Calculated properties

| crystal | case | functional | remark | result |
|---|---|---|---|---|
| MoCl5 adsorbed on Mo(321) with an Al precoverage of 5.4 nm⁻² | 1.11 nm² cell | optB88-vdW//rev-vdW-DF2 | the same calculation in rev-vdW-DF2 missed its lab check on clean surfaces; it may split as it lands; an adsorbed state may be short-lived; the clean surface was searched harder than the layer | ΔE_ads relative to the clean surface (positive = weaker adsorption) 2.01 eV |
| 4H-SiC(000-1), with one H on each top C atom | etch step (*Si)3CH + NF2(g) → (*Si)3C• + NHF2(g) (NF2• taking H), 0.98 nm² cell | HSE06-D3(BJ)//r²SCAN+rVV10 with a CCSD(T) cluster correction | this method missed its lab check on barriers; on the hexagonally stacked one of this polytype's two terraces; semilocal DFT tends to lower or remove radicals' barriers; the product is barely a minimum | energy barrier for the back reaction from the adsorbed product complex 0.15 eV |
| V_O with 2 added H near the a-HfO2/a-InGa3Zn2O8 interface | 0.7 Å into the amorphous InGa3Zn2O8 from interface 1 | hybrid DFT (HSE06) | one site in one model; a nearby site is lower; a lower state of another sort isn't counted; a lower structure may be missing; the passivant doesn't stay bonded at the defect; includes a wider rearrangement of the stack; not checked against measurements | binding energy, positive = bound, referenced to 2 separate H interstitial atoms 4.9 Å into the amorphous InGa3Zn2O8, at E_F = E_V(a-InGa3Zn2O8) -0.26 eV; energy gained by binding 2 separate interstitial H atoms from 4.9 Å into a-InGa3Zn2O8 (positive if bound), E_F at the middle of the a-InGa3Zn2O8 band gap -0.26 eV; H binding energy, positive when bound, referenced to 2 separate H_i 4.9 Å into a-InGa3Zn2O8, E_F at the CBM of a-InGa3Zn2O8 -0.26 eV |
| wurtzite-type ZnO with sodium substituted on 16.7% and boron on 16.7% of the cation sites | stress-free, one quasi-random Zn32Na8B8O48 cell | HSE06 on r²SCAN+rVV10 geometries | this method missed its lab check | theoretical E_gap (counting any defect levels) 2.48 eV |
| the reaction Al(CH3CH(CH2)CH3)3* → Al(CH3CH(CH2)CH3)2* + CH3CH(CH2)CH3* on Al/Sc-terminated Al3Sc(111) precovered with 5.4 I per nm² | 2.03 nm² cell | harmonic transition-state theory on RPBE//rev-vdW-DF2 | the saddle has no imaginary mode on a rigid slab; may be too fast, as any rise to the separated fragments isn't counted; the reactant is unbound in this method, so this means little | log10 of the rate constant of the forward reaction in s⁻¹ at 200 °C -5.4; log10 of the rate constant of the forward reaction in s⁻¹ at 300 °C -2.4; log10 of the rate constant of the forward reaction in s⁻¹ at 400 °C -0.3 |
| amorphous indium zinc oxide with an atomic In:Zn ratio of 1:5 | In atom (bonded to 5 O; to 6 O without the defect; 2.49 Å from the defect) at an O vacancy (charge +2; the missing O was bonded to 2 In and 2 Zn; nearest metals In at 2.4 Å, In at 2.5 Å, Zn at 2.6 Å, Zn at 2.6 Å and Zn at 3.4 Å) | DFT (r2SCAN) | such values missed their lab check, which had only other elements; a learned potential made the glass | ¹¹⁵In nuclear quadrupole coupling constant (C_Q) -250 MHz; EFG tensor asymmetry 0.81 |
| the gas-phase dissociative ionization e⁻ + CrO2(OEt)2 → CrO(OEt)2 + O⁺ + 2 e⁻ | - | B2GP-PLYP-D3(BJ)//ωB97X-D3(BJ) | not checked against measurements; the double hybrid and the other functionals disagree; spin-contaminated | thermodynamic threshold energy at 0 K 20.12 eV |
| clean (0001) surface of β-Si3N4 | C atom (bonded to 2 H, C and Al; one of 2 alike) of intact adsorbed AlEt3, coverage 0.67 per nm² | HSE06 ΔSCF on r²SCAN+rVV10 geometries | not checked against measurements; the surface is metastable, as it has a lower form; at best metastable, as a reacted form is lower | ΔE_B(C 1s) with C bonded to 2 H, C and Al in gas-phase AlEt3 as zero 0.13 eV |
| a-Hf2Si2O5N2 | reaction Hf-N + H2 → Hf-H + H-N of one molecule with one Hf-N bond, at one 2.41 Å bond picked as typical, with the attacked Hf bonded to 5 O and 3 N, and the leaving N to 2 Si and 2 Hf at angles of 90°, 97° and 129° to the bond | PBE0-D3(BJ) on r²SCAN+rVV10 geometries | a learned potential made the glass; the attacked bond doesn't fully break; the product is barely a minimum | theoretical Γ-point band gap of the cell at the transition state 5.01 eV |
| the first transition state in the aqueous cleavage of the Sn-O bond of SnF3-OSn(OH)3 (a cluster model of SnO2) by H2O2 (keeping its O-O bond) | 3 further explicit waters, etchant at 1 mol/L, a path on which the metal first binds the new group; at this point: Sn-O forms | B3LYP-D4/C-PCM | - | d(Sn–O) for the bond to the leaving group 1.961 Å; imaginary frequency magnitude 58 1/cm; incipient Sn–O bond length 2.983 Å; angle between the forming bond and the leaving-group bond 78 ° |
| a-HfO2 with 6.7 surface OH sites per nm² | band of the Hf-O stretch of OH bonded to two Hf (the higher in wavenumber of 2 such; 2 modes per cell) at the reacting site after the step O-HfCl3* + H2O → O-HfCl2(OH)* + HCl (earlier: HfCl4 binds at O-H and loses Cl as HCl), 1.2 nm² cell | DFT-PBEsol | not checked against measurements; one small patch, and a learned potential made the glass; the product may have lower forms; less sure, as it couples to atoms that were held | infrared intensity per cell for polarization perpendicular to the surface 17 km/mol |
| a shorted capacitor of polar (Pca21) Hf0.5Zr0.5O2 (001) between W(110) electrodes | 8 cation planes thick, ordered alloy, bcc W strained to fit the film, abrupt single-domain model, polarization counted from cubic fluorite, polarized from bottom to top, with one added O atom between cation planes 2 and 3 from the bottom, one per 79 Å², neutral cell | LDA on r²SCAN+rVV10 geometries | not checked against measurements; the added atom left the layer that it was put in | uncorrected formation energy of the extra O referenced to O2 at 0 K -1.35 eV |